{"compound": "amorphous InGaZnO4", "system": "O atom (neighbours Ga at 1.89 Å (which has 4 O), In at 2.12 Å (6 O), Zn at 2.17 Å (4 O), In at 2.19 Å (5 O); 2.78 Å from the defect) at an O vacancy (charge 0; the missing O was bonded to 1 In, 1 Ga and 2 Zn; nearest metals In at 1.7 Å, Zn at 1.9 Å, Zn at 2.1 Å, Ga at 2.6 Å and In at 3.3 Å)", "method": "LAK with a full core hole on r2SCAN geometries", "remark": "such values missed their lab check; a learned potential made the glass", "O K-edge XANES onset shift (same atom, with defect minus without) [eV]": -0.17, "centre-of-gravity shift of the O K-edge absorption spectrum with respect to the same atom in the defect-free cell [eV]": -0.05}